Computed values

Calculations on Sb on Si's site in 4H-SiC (P63mc) (on the 2b site with 4 C neighbours at a mean 1.89 Å) with DFT-HSE06 yield a nearest-neighbor Sb-C distance (charge state +1) of 2.05 Å and a displacement of Sb from the lattice site in charge state +1 of 0.00 Å.